Simulation summary

When the reaction [C6H6N]* + Si(NCO)4 → NCO* + [C6H6N]Si(NCO)3 at a full inhibitor layer of aniline (bound by aniline → C6H6N* + ½ H2; 5.4 per nm²), less one molecule per cell, on bare Cu(111) surface (1.48 nm² supercell) is calculated with r2SCAN+rVV10 (remark: an inhibitor lifts off the surface, over an unknown barrier; an unconfirmed saddle; its electronic state is in doubt), the shorter of the two Si-N distances involved in the reaction at the transition state is 1.70 angstrom, the larger reactive Si-N separation at the transition state is 2.66 angstrom and the reacting N-Cu distance at the transition state is 5.23 angstrom.